Calculated properties

rVV10 gives neutral $\mathrm{V_{Te}}$ (site 1 of 2) in Se$_4$Te$_2$Zr$_3$ (P3m1) (simulation box of 36 atoms) (remark: doubtful) a N(E) within ~0.4 eV of E$_F$ of 0.335 states/eV per atom.